r²SCAN gives Ti2RhGa in No. 65 a states at the Fermi level of 0.63 per eV per atom.
r2SCAN+U gives brandtite Ca2Mn(AsO4)2·2H2O an electrons per atom (filled shells, As 4p) of 1.2, a band centre from the valence band top (filled shells, As 4p) of -5.65 eV, an electrons per atom (filled shells, O 2p) of 5.1 and a band centre from the valence band top (filled shells, O 2p) of -3.78 eV.
r2SCAN+U predicts that perovskite holmium manganite has a hole mass (along b) of 1.8 m_e, a hole mass (along a) of 2.6 m_e and a hole mass (along c) of 4.6 m_e.
r²SCAN predicts that TaCr in No. 194 has a plasma frequency of 3.12 eV, a rms Fermi velocity of 3.03 ×10⁵ m/s, a resistivity times mean free path of 16.5 ×10⁻¹⁶ Ω m², a lowest plasma frequency of 2.58 eV, a highest plasma frequency of 3.35 eV and a resistivity times mean free path along best axis of 14.5 ×10⁻¹⁶ Ω m².